Simulation summary

Within PET-OMAD-S (machine-learned potential), trigonal barium phosphide (Ba$_{3}$P$_{2}$) [P$\bar{3}$m1] (remark: without LO-TO splitting) is found to have a highest zone-center phonon of 199 cm-1.

monoclinic SnSi$_{3}$Ge$_{6}$ [Cm] (under an applied pressure of 8 GPa) was studied in HSE06, where its longest distance from Si to its first shell of neighbours equals 2.513 Å and its change in volume equals -8.378 %.

Mg2HgZn5Se8 [P3m1] (on the lattice of Mg2HgZn5S8) was studied in r²SCAN (remark: without LO-TO splitting), where its highest zone-center phonon equals 406 cm-1.

Within PBEsol, 3R-LaCuO$_{2}$ is found to have a calculated band gap of 2.41 eV.

Within PET-MAD-S 1.6 (machine-learned potential), tetragonal intermetallic BaCu$_{2}$InSn [I$\bar{4}$m2] is found to have a shear modulus (Hill average) of 27.97 GPa, a Young's modulus (Hill average) of 71.30 GPa, an elastic constant C11 of 92.36 GPa, an elastic constant C12 of 22.91 GPa, an elastic constant C13 of 42.25 GPa and an elastic constant C33 of 75.19 GPa.

hexagonal Nb$_{4}$B$_{2}$SnO [P$\bar{6}$m2] was studied in HSE06, where its calculated band gap equals 0.00 eV.

Within LDA, Pt3Cu [I4/mmm] is found to have a density of states within about 0.2 eV of the Fermi level of 1.264 states/eV per atom and a mean Fermi velocity of 2.581 10⁵ m/s.

Within r2SCAN+D4, cubic Rb$_{3}$SeO$_{4}$H [P$\bar{4}$3m] is found to have a lowest optical phonon at the zone centre (negative if imaginary) of 30.06 cm⁻¹, a mean electronic relative permittivity of 2.429, a long-wavelength refractive index (mean over directions) of 1.558 and a birefringence (extraordinary less ordinary index) of 0.000.

trigonal Ga$_{2}$B$_{4}$As$_{3}$N$_{3}$ [P3m1] was studied in r²SCAN, where its formation energy equals -0.16 eV/atom.

tetragonal intermetallic Y$_{3}$Co$_{2}$Ga [P4/mmm] was studied in HSE06, where its volume equals 21.5 Å³/atom.

Within optB88-vdW, ZrSe2 [R-3m] (+1.5% biaxial strain in the (0001) plane) is found to have an energy relative to the unstrained cell of 4.349 meV/atom and a mean in-plane stress, positive in tension of 1.750 GPa.

antifluorite lithium telluride (-1% isotropic strain within the (001) plane) was studied in rev-vdW-DF2, where its lowest optical phonon at the zone centre (negative if imaginary) equals 253.2 cm⁻¹.